DFT results

heavily doped GaAs (F-43m) with 3.12% substitution of Ga by Sc ([Sc] = 6.9×10²⁰ cm⁻³) (neutral dopants in a periodic supercell, undoped r2SCAN lattice parameters, without SOC) was studied in TASK on r2SCAN geometries (remark: not checked against measurements), where its ΔEV on doping (host-core aligned) equals -0.071 eV, its remaining spectral weight at the top of the valence band equals 97 %, its scandium character of the valence band edge equals 3.5 %, its shift of the conduction band minimum on doping, referenced to the host atomic cores equals 0.034 eV, its band-unfolding weight of the CBM state equals 89 % and its CBM weight on Sc equals 0.0 %.